Calculated properties

[ωB97M-V//ωB97X-D3(BJ)] prereaction complex for gas-phase formation of Nb(OOH)I4 and HI from NbI5 and H2O2 by protonolysis, spin-zero state (remark: not checked against measurements): enthalpy at 298 K relative to the separated reactants = -57.5 kJ/mol
[r²SCAN molecular dynamics] fluorinated monoclinic HfO2(001), with 7.6 bridging F per nm², then modified (added HF: 0.9 per nm²), recoil ejection of OH from the surface, single trajectory, recoil energy 7.634 eV, whole OH group kicked along the outward surface normal, 2 O–Hf bonds to the surface, group's O atom 0.96 Å below the topmost atom, 1.06 nm² cell, 0 K: largest displacement in the slab (as the OH comes clear) = 0.34 Å
[rev-vdW-DF2] hydroxylated (0001) surface of α-Al2O3 at a bridging OH coverage of 15.3 nm⁻², band of the bend of OH bonded to two Al (the 3rd highest in wavenumber of 4 such; 4 modes per cell) at the reacting site after the step O-H* + MoCl5 → O-MoCl4* + HCl, in-plane cell area of 1.4 nm² (remark: not checked against measurements; the product may have lower forms): infrared intensity (per cell, field normal to the surface) = 70 km/mol
[DD-PBE0 on HSE06 geometries] HfZrO4 (hafnium zirconate) [Pc], C_O-C_O pair, polar orthorhombic phase, Hf and Zr in alternate (001) planes, charge +1, spin 1/2, on the O site with 2 Hf and 2 Zr at a mean 2.19 Å and the O site with 2 Hf and 2 Zr at a mean 2.19 Å, about C1 symmetry, nucleus: Hf with 7 O at 2.05 to 2.26 Å, 4.72 Å from the atom with the most spin (remark: this charge is never the stable one): net spin on the atom (in its Voronoi cell) = 0.004 electrons
[r2SCAN meta-GGA] amorphous oxide with a metal composition of In:Ga:Zn = 1:3:6, O atom (bonded to 1 In and 2 Zn; 2.85 Å from the defect) at an O vacancy (charge 0; the missing O was bonded to 4 Zn; nearest metals Zn at 1.6 Å, Zn at 1.8 Å, Zn at 1.9 Å, Zn at 2.6 Å and Ga at 3.5 Å) (remark: such values missed their lab check; a learned potential made the glass): quadrupole coupling C_Q of ¹⁷O = 4.81 MHz, field-gradient asymmetry η = 0.50
[RPBE] Σ5 (310)[001] symmetric tilt CSL boundary in L1₂ Al3Sc with Al substituted by Ta, one solute per 1.06 nm² of boundary area (remark: not checked against measurements): segregation energy from a substitutional site in bulk Al3Sc (negative if bound) (most stable site) = -1.33 eV
[LC-ωPBE-D3(BJ)/SMD//B3LYP-D4] Si–Ge bond cleavage in SiH3-GeH3 (SiGe cluster model) by OH⁻ and N(CH3)4⁺ in aqueous solution, 3 more waters included explicitly, 1 mol dm⁻³ etchant with its components already associated, proceeds associatively (remark: this method missed its lab check): Gibbs energy of the reactant complex relative to the separated reactants (25 °C) = 23.7 kJ/mol, Gibbs energy of the first transition state relative to the separated reactants (Si-O forms, 25 °C) = 49.6 kJ/mol, Gibbs energy of the first intermediate relative to the separated reactants (adduct, 25 °C) = 29.2 kJ/mol, Gibbs energy of the second intermediate relative to the separated reactants (with the bond broken and a new group on the center, 25 °C) = 22.8 kJ/mol, Gibbs energy of the third transition state relative to the separated reactants (H transfer, 25 °C) = 23.6 kJ/mol, Gibbs energy of the product complex relative to the separated reactants (25 °C) = -57.7 kJ/mol
[r2SCAN meta-GGA] amorphous In-Zn oxide (In:Zn = 1:2), O atom (bonded to 4 Zn; 3.17 Å from the defect) at an O vacancy (charge +2; the missing O was bonded to 1 In and 3 Zn; nearest metals Zn at 2.3 Å, In at 2.4 Å, Zn at 2.8 Å, Zn at 2.9 Å and Zn at 3.0 Å) (remark: such values missed their lab check; a learned potential made the glass): quadrupole coupling C_Q of ¹⁷O = 4.95 MHz, field-gradient asymmetry η = 0.46
[HISS] interstitial O near the a-HfO2/a-InGaZn4O7 interface, 5.1 Å deep in a-InGaZn4O7 from interface 2, coordination 2 Ga + 2 Zn (q = 0), 2 Ga + 2 Zn (q = -2) (remark: one site in one model; the defect moves or rebonds away from this site; the same calculation in HSE06 missed its lab check): effective correlation energy U (charge -1) = -0.78 eV
[HISS + transition-state theory with r²SCAN prefactors] fluorine interstitial (F_i) in a-In-Ga-Zn-O with In:Ga:Zn = 10:1:1, average over sites (remark: a learned potential made the glass; not checked against measurements; a lower hop is often missed; one hop doesn't show how mobile it is): log10 of the lowest-barrier hop's rate per second (charge -1, F moves to another place, at 100 °C) = -3.7, log10 of the lowest-barrier hop's rate per second (charge -1, F moves to another place, at 250 °C) = 1.1, log10 of the lowest-barrier hop's rate per second (charge -1, F moves to another place, at 400 °C) = 3.7
[r2SCAN meta-GGA] amorphous In-Ga-Zn oxide (In:Ga:Zn = 2:3:1), O atom (bonded to 3 Ga at 1.84 to 1.95 Å), defect-free, quenched sample 5 (remark: such values missed their lab check; a learned potential made the glass): quadrupole coupling C_Q of ¹⁷O = 4.70 MHz, field-gradient asymmetry η = 0.48
[r2SCAN meta-GGA] cubic Al8SbAs7 [F-43m], P_i center, ordered phase of the alloy: distance from the P atom to its nearest neighbour, Al (charge +1) = 2.24 Å, distance from the P atom to its nearest neighbour, As (charge 0) = 2.26 Å, distance from the P atom to its nearest neighbour, Al (charge -1) = 2.26 Å
[r2SCAN meta-GGA] N on O's site near the interface of Al2O3 on Al0.25Ga0.75N(0001), 2.9 Å into the amorphous Al2O3 from interface 2, the N face, (000-1), of Al0.25Ga0.75N against Al2O3, at a site bonded to 3 Al (remark: one site in one model; includes a wider rearrangement of the stack; not converged with the cell's size; its depth differs with its charge; the same calculation in HSE06 missed its lab check): effective correlation energy U (charge +2) = 1.20 eV
[rev-vdW-DF2] F loss from WO2F2* to give WO2F* and F* on the Si-terminated (112) facet of tetragonal-phase WSi2 already carrying 4.8 O adatoms per nm², in-plane cell area 1.24 nm² (remark: this method missed its lab check on clean surfaces' barriers; the surface itself rearranges; the barrier may be too high, as the path starts above the reactants' lowest state; the saddle has no imaginary mode on a rigid slab): activation barrier from the adsorbed reactant = 0.42 eV, reverse activation barrier from the separately adsorbed products = 0.92 eV
[HSE06 on r²SCAN geometries] indium zinc oxide (amorphous, 1 In per 3 Zn), O atom (bonded to 1 In and 3 Zn; 2.41 Å from the defect) at an O vacancy holding two H (charge 0; as two H on metals; the missing O was bonded to 3 In and 1 Zn; nearest metals In at 1.7 Å, Zn at 2.3 Å, In at 2.4 Å, In at 2.7 Å and In at 3.6 Å) (remark: such values missed their lab check; a learned potential made the glass): quadrupole coupling C_Q of ¹⁷O = 3.14 MHz
[LAK on r²SCAN geometries] indium gallium oxide (amorphous, 1 In per 1 Ga), hydroxyl's H at interstitial H (charge +1) (remark: such values missed their lab check, which had only other elements; a learned potential made the glass; some sites include a lasting rearrangement of the glass): size of the quadrupole coupling C_Q of ²H (mean over 32 sites) = 0.220 MHz, size of the quadrupole coupling C_Q of ²H (lowest of 32 sites) = 0.047 MHz, size of the quadrupole coupling C_Q of ²H (highest of 32 sites) = 0.298 MHz, scatter (1σ) of the size of the quadrupole coupling C_Q of ²H (over 32 sites) = 0.059 MHz, size of the quadrupole coupling C_Q of ²H (mean over the 5 sites where its O is bonded to 2 In) = 0.251 MHz, size of the quadrupole coupling C_Q of ²H (mean over the 9 sites where its O is bonded to 2 In and 1 Ga) = 0.207 MHz
[HSE06 + one-dimensional multiphonon theory] wurtzite zinc monoxide [P63mc], Ag_Zn-V_Zn pair, total magnetic moment 1 μB for q = 0 and 0 μB for q = -1 (remark: a lower electronic state was found; the carrier changes its orbital on the way; such values missed their lab check badly, and real capture can be far faster): direct multiphonon capture cross-section at 300 K (electron capture at charge 0) = 5.7e-19 cm², direct multiphonon capture cross-section at 150 K (electron capture at charge 0) = 9.2e-20 cm², direct multiphonon capture cross-section at 450 K (electron capture at charge 0) = 2.3e-18 cm², direct multiphonon capture coefficient at 300 K (electron capture at charge 0) = 1.4e-11 cm³/s, activation energy of the capture cross-section near 300 K (electron capture at charge 0) = 0.09 eV
[RPBE on rescaled r²SCAN geometries] one additional He atom incorporated in an amorphous Ti42Si8N50 matrix, in one cell, at the most stable site, with nearby atoms Ti 2.34, N 2.52, N 2.80 Å away, without zero-point energy (remark: not checked against measurements; a cell of the glass isn't fully settled; a most stable site has a host atom moved to another place, and a lower one may have been missed; a learned potential made the glass): solution energy at the most stable site (per atom, from He gas) = 0.48 eV
[r²SCAN with half a core hole] amorphous oxide with a metal composition of In:Ga:Zn = 2:1:1, O atom (neighbours Ga at 1.93 Å (which has 5 O), Zn at 1.98 Å (4 O), In at 2.25 Å (5 O), In at 2.37 Å (5 O); 2.55 Å from the defect) at an O vacancy (charge 0; the missing O was bonded to 1 In, 1 Ga and 1 Zn; nearest metals Ga at 1.4 Å, In at 1.8 Å, Zn at 2.0 Å, In at 3.6 Å and In at 3.8 Å) (remark: such values missed their lab check; a learned potential made the glass): shift of the onset of the O K-edge absorption (relative to the same atom without the defect) = -0.30 eV, shift of the centroid of the O K-edge absorption (relative to the same atom without the defect) = -0.15 eV
[r²SCAN (VASP)] cubic Ag (metallic silver) [Fm-3m], Ga replacing Ag at the coherent twin interface with (111) twin plane (remark: not checked against measurements): segregation energy (on the site nearest the fault plane, negative if bound) = -0.019 eV
[r2SCAN meta-GGA] rhombohedral GeTe (germanium(II) telluride) [R3m], polar rhombohedral phase, (01-1-1)[10-11] shear, remaining stresses relaxed (remark: on a k-mesh that may miss the band edges; past the peak, where the crystal may have given way): calculated band gap (at 4.4% shear strain) = 0.61 eV
[r2SCAN meta-GGA] P-4m2 phase of GaAlAs2 with carbon substituted for 1.56% of its arsenic atoms (3.4×10²⁰ dopants per cm³), periodically doped ordered alloy, neutral impurities, r2SCAN cell parameters from before doping, excluding SOC (remark: not checked against measurements): Fermi level below the valence band edge (undoped host with as many holes in jellium) = 0.121 eV
[r2SCAN meta-GGA] rutile GeO2 (P42/mnm) with Nb/(Nb+Ge) = 2.08% (7.5×10²⁰ cm⁻³), regularly spaced neutral dopants, constrained to the pristine r2SCAN cell, no SO coupling (remark: not checked against measurements): calculated mean energy of the majority-spin Nb d level in the gap (above the valence band edge) = 2.38 eV, calculated bottom of the majority-spin Nb d level in the gap (above the valence band edge) = 2.38 eV, calculated top of the majority-spin Nb d level in the gap (above the valence band edge) = 2.39 eV, filling of the majority-spin Nb d level in the gap = 99 %, share on Nb of the majority-spin Nb d level in the gap = 79 %
[r²SCAN on HSE06 geometries] monoclinic zirconium oxide, Ga_Zr-N_O pair, charge +1, spin 1/2, on the O site with 3 Zr at a mean 2.09 Å, about C1 symmetry, nucleus: N with 1 O at 1.38 Å, 1 Ga at 1.93 Å and 2 Zr at 2.23 to 2.95 Å, part of the defect and with the most spin (remark: this charge is never the stable one): quadrupole coupling eQVzz/h of ¹⁴N = -5.66 MHz, net spin on the atom (in its Voronoi cell) = 0.771 electrons